Calculated properties

We ran PET-OMAD-S+D3(BJ) (machine-learned potential) on Pt1 S4 Zr1 in P2/c, monoclinic and found that its lowest ω_opt(Γ) (< 0 if imaginary) is -47.01 cm⁻¹.

When an isolated sheet of Ga2 Se1 Te1 (uniaxial strain εyy = -1%, y in-plane and ⊥ shortest lattice vector) is calculated with DFT (PBEsol), the lowest ω_opt(Γ) (< 0 if imaginary) is 47.68 cm⁻¹.

We ran PET-MAD-S 1.6 (machine-learned potential) on an isolated sheet of As2S3 (arsenic(III) sulfide) (uniaxial strain εyy = +1%, y in-plane and ⊥ shortest lattice vector) (remark: doubtful: it relaxed to a cell whose proportions differ from the given one's by over 8%) and found that its lowest ω_opt(Γ) (< 0 if imaginary) is 33.46 cm⁻¹.

We ran SevenNet-l3i5 (machine-learned potential) on Hf1 Mo2 Si8 Ti1 in Pm, monoclinic and found that its lowest ω_opt(Γ) (< 0 if imaginary) is 90.84 cm⁻¹.

We ran MACE-MPA-0 (machine-learned potential) on Mn2 Pb1 Se1 Te2 in Imm2, orthorhombic and found that its lowest ω_opt(Γ) (< 0 if imaginary) is 12.35 cm⁻¹.

When Ba1 I1 Lu1 O2 in Cmcm, orthorhombic (with the lattice vectors of BaBiO2I) is calculated with DFT (PBEsol), the lowest ω_opt(Γ) (< 0 if imaginary) is 29.54 cm⁻¹.

When Al1 C4 Hf6 Si1 in P-6m2, hexagonal is calculated with MACE-MPA-0 (machine-learned potential), the lowest ω_opt(Γ) (< 0 if imaginary) is 45.61 cm⁻¹.

We ran DFT (PBEsol) on InB2AlN4 in P-4m2 and found that its lowest ω_opt(Γ) (< 0 if imaginary) is 132.5 cm⁻¹.

We ran PBE+D3(BJ) on C1 Ge2 O2 in I-4m2, tetragonal (biaxially strained by +1% in the (001) plane) and found that its lowest ω_opt(Γ) (< 0 if imaginary) is 164.5 cm⁻¹ and its mean electronic dielectric constant ε∞ is 5.181.

We ran CHGNet 0.3.0 (machine-learned potential) on a sheet of Mo2SSe3 (+1.5% biaxial strain in its plane) and found that its lowest ω_opt(Γ) (< 0 if imaginary) is 98.89 cm⁻¹.

We ran PET-OMAD-S (machine-learned potential) on C1 Ge2 Sn1 in P-6m2, hexagonal and found that its lowest ω_opt(Γ) (< 0 if imaginary) is 49.07 cm⁻¹.

We ran PET-OMat-S (machine-learned potential) on Al5 Ga3 Sr2 in P2, monoclinic and found that its lowest ω_opt(Γ) (< 0 if imaginary) is 52.17 cm⁻¹.